Calculated properties

Within hybrid DFT (HSE06), orthorhombic beryllium cadmium telluride (BeCd$_{2}$Te$_{3}$) in Cmc2$_{1}$, no. 36 is found to have a directional harmonic mean hole mass ⟨1/m$_{h}$*⟩⁻¹ of 0.308 m₀.